Formula  System  Method  Remark  Quadrupole coupling C_Q of ¹¹⁵In [MHz]  Field-gradient asymmetry η
amorphous InGaZnO₄ with a low mass density of 4.75 g cm⁻³  In atom (bonded to 5 O at 2.05 to 2.60 Å), quenched sample no. 7, free of defects  r2SCAN  such values missed their lab check, which had only other elements; a learned potential made the glass  -138  0.29